First-principles data

reaction IrCp(CO)2* → Ir(cyclo[CCHCHCHCH])(CO)2* + H* on Ir(211) precovered with 7.7 O per nm², simulation cell of 1.82 nm² in the surface plane by harmonic transition-state theory on RPBE//rev-vdW-DF2 (remark: may be too fast, as any rise to the separated fragments isn't counted; further bonds break past the saddle) -> log10 of the reaction probability per collision from the gas (300 °C, if the layer doesn't block it) -18.0